## hydroxyl-terminated monoclinic HfO₂ (1̄11) (terminal OH: 2.3 nm⁻², bridging OH: 2.3 nm⁻², H₂O: 2.3 nm⁻²), surface Hf atom (bonded to 6 O, and to O of the adsorbate; 1.9 Å below the adsorbate-free surface's top heavy atom) beside intact adsorbed HCOOH, surface coverage 0.76 nm⁻²
HSE06 ΔSCF on r2SCAN+rVV10 geometries results
remark: its lab check passed, but had no case like this; at best metastable, as a reacted form is lower; less sure for a transition metal in a compound
Hf 4f7/2 binding energy shift relative to the substrate peak: 0.34 eV

## α-cristobalite SiO₂(101) with a single-silanol density of 4.9 nm⁻², band of the O-H stretch of weakly hydrogen-bonded OH bonded to Si (the lower in wavenumber of 2 such; 4 modes per cell) at the reacting site before the step O-H* + HfCp2Cl2 → O-Hf(C5H5)2Cl* + HCl, A_cell = 1.6 nm²
rev-vdW-DF2 results
avg. bond length (stretching bonds): 0.981 angstrom